| Formula | Case | Functional | Remark | Result |
|---|---|---|---|---|
| bixbyite Sc2O3 | fluorine atom occupying an oxygen lattice site, charge +1, atom: Sc with 5 O at 2.03 to 2.14 Å and 1 F at 2.25 Å, 2.3 Å from the defect | r²SCAN | - | ground-state partial charge on scandium from Bader analysis 2.08 e; Bader charge difference Δq of Sc (defective minus pristine crystal) 0.01 e |
| the gas-phase dissociation BBr3(OMe2) → BBr2(OMe2) + Br | - | ωB97M-V//ωB97X-D3(BJ) | not checked against measurements | bond dissociation energy D_0 4.11 eV |
| transition state of the gas-phase reaction HfCp2Cl2 + Si(OH)(CH3)(OSiH3)2 → Hf(OSi(CH3)(OSiH3)2)CpCl2 + CpH | singlet path; second reactant: a molecular model of a silanol beside a methyl; surface modeled: a low-k organosilicate | ωB97X-D3(BJ) | - | bond-breaking Hf···C distance 2.57 angstrom; MBO of the breaking Hf–C bond 0.73; bond-breaking H···O distance 1.28 angstrom; MBO of the breaking H–O bond 0.30; length of the forming Hf–O bond 2.09 angstrom; Mayer bond order of the forming Hf-O bond 0.64 |
| reaction CoH* + H* → Co* + H2* on Al/Co-terminated CoAl(110) | - | harmonic transition-state theory on optB88-vdW//rev-vdW-DF2 | the same calculation in rev-vdW-DF2 missed its lab check on barriers; the program warned about an electronic state; probably too high; only an estimate, as no saddle converged | lg(kf/s⁻¹) at 200 °C, site-normalised, unit coverages 5.5; lg(kf/s⁻¹) at 300 °C, site-normalised, unit coverages 7.5; lg(kf/s⁻¹) at 400 °C, site-normalised, unit coverages 8.8; log10 of the reverse rate coefficient in s⁻¹ per surface site at 300 °C, for unit coverages of the reacting species 12.7 |
| fluorinated wurtzite ZnO(10-10) with 11.9 F/nm² | reaction Zn(HCOO)* + F* + HCOOH(g) → Zn(HCOO)2* + HF(g) at a top Zn atom (originally bonded to 4 F and 1 O), cell area 1.34 nm² | RPBE//r²SCAN+rVV10 | not checked against measurements; the surface is metastable, as it has a lower form | reaction energy of ligand uptake -0.07 eV |
| BH3 adsorbed on bare Ir(111) | coverage 0.98 per nm², intact | RPBE | the same calculation in r2SCAN+rVV10 missed its lab check; counts from the monomer, though the vapour can be largely dimers; at best metastable, as a reacted form is lower in r2SCAN+rVV10 | electronic adsorption energy ΔE_ads, exothermic negative -2.09 eV |
| the reaction CH3CC* → CH3C* + C* on Si-terminated Mo3Si(110) | - | harmonic transition-state theory on rev-vdW-DF2 | this method missed its lab check on barriers | log10(kf/s⁻¹) at 200 °C -2.8; log10(kf/s⁻¹) at 300 °C 0.0; log10(kf/s⁻¹) at 400 °C 2.0; log10 of the reverse rate coefficient in s⁻¹ per surface site at 300 °C, for unit coverages of the reacting species 7.1 |
| Ni at the coincidence interface of Cu(111) with bcc Ta(110) | area per solute 0.78 nm², surface cell ratio 14:10, relative rotation 10.2°, residual Ta strain 3.1% / -2.7% | RPBE | the same calculation in r2SCAN missed its lab check; an idealized interface, with no sites tried inside the Ta; the conductor would break within itself first | change in ideal work of separation per segregant atom, Rice-Wang thermodynamic model, segregant on the Ta fracture surface (negative if embrittling) -0.17 eV |